Simulation summary

Compound  Symmetry  Theory  Remark  Energy of mixing from Re2CoSn3 and Re2NiSn3 in the Cmmm structure [meV/atom]
Re4CoNiSn6  Immm  HSE03  doubtful: the cell and its end members may not have kept one structure  -15.46